| crystal | space group | case | method | remark | result |
|---|---|---|---|---|---|
| Ta2W3Co4 | P-3m1 | - | DFT (PBEsol) | - | ρ 15.23 g/cm³; mean nearest-neighbour distance 2.552 angstrom; unit-cell edge length a 4.303 angstrom; c lattice constant 7.813 angstrom; avg. NN distance at the Co site (8 neighbors) 2.623 angstrom |
| C11H24Cl6Al2Te2 | No. 2 | - | HSE06+D3 | - | ρ 1.872 g/cm³; mean nearest-neighbour distance 1.340 angstrom; unit-cell edge length a 6.574 angstrom; cell parameter along the b axis 12.79 angstrom; c lattice constant 14.43 angstrom; avg. NN distance at the Al site (3 neighbors) 2.124 angstrom |
| TaZr3Si2 | No. 164 | - | DFT (r2SCAN) | - | ρ 7.723 g/cm³; mean nearest-neighbour distance 2.768 angstrom; unit-cell edge length a 4.731 angstrom; c lattice constant 5.665 angstrom; avg. NN distance at the Si site (11 neighbors) 2.940 angstrom |
| Ge3Pb8C | No. 156 | - | DFT (r2SCAN) | - | ρ 7.904 g/cm³; mean nearest-neighbour distance 2.651 angstrom; unit-cell edge length a 4.479 angstrom; c lattice constant 22.83 angstrom; avg. NN distance at the Pb site (4 neighbors) 2.868 angstrom |
| HfSc3Ru6Ni2 | R3m | - | DFT (r2SCAN) | - | ρ 9.257 g/cm³; mean nearest-neighbour distance 2.673 angstrom; unit-cell edge length a 5.104 angstrom; c lattice constant 24.74 angstrom; avg. NN distance at the Hf site (16 neighbors) 3.012 angstrom |
| TaRbBr6 | No. 166 | - | hybrid DFT (HSE06) | - | ρ 4.061 g/cm³; mean nearest-neighbour distance 2.656 angstrom; unit-cell edge length a 10.84 angstrom; c lattice constant 8.984 angstrom; average first-shell bond length around the Br site 2.512 angstrom |
| CsLaSe2 | No. 166 | - | DFT (PBEsol) | - | ρ 5.111 g/cm³; mean nearest-neighbour distance 3.154 angstrom; unit-cell edge length a 4.429 angstrom; c lattice constant 24.66 angstrom; avg. NN distance at the La site (6 neighbors) 3.007 angstrom |
| C8H8N2S2 | No. 15 | at a pressure of 3 GPa | HSE06+D3 | - | ρ 1.748 g/cm³; mean nearest-neighbour distance 1.165 angstrom; average first-shell bond length around the S site 1.683 angstrom |
| TiCoCuIr | F-43m | - | DFT (r2SCAN) | doubtful | ρ 11.40 g/cm³; mean nearest-neighbour distance 2.579 angstrom; unit-cell edge length a 5.955 angstrom; avg. NN distance at the Ir site (8 neighbors) 2.579 angstrom |
| RuIr3Ni4Ge4 | P3m1 | - | DFT (PBEsol) | - | ρ 12.89 g/cm³; mean nearest-neighbour distance 2.450 angstrom; unit-cell edge length a 4.144 angstrom; c lattice constant 10.42 angstrom; average first-shell bond length around the Ir site 2.679 angstrom |
| Ti3NbP2 | No. 107 | - | DFT (r2SCAN) | - | ρ 5.557 g/cm³; mean nearest-neighbour distance 2.548 angstrom; unit-cell edge length a 3.603 angstrom; c lattice constant 13.74 angstrom; avg. NN distance at the Nb site (5 neighbors) 2.602 angstrom |
| NaCl-type cobalt mononitride | - | - | DFT (r2SCAN) | - | ρ 7.694 g/cm³; mean nearest-neighbour distance 1.989 angstrom; unit-cell edge length a 3.978 angstrom; avg. NN distance at the Co site (6 neighbors) 1.989 angstrom |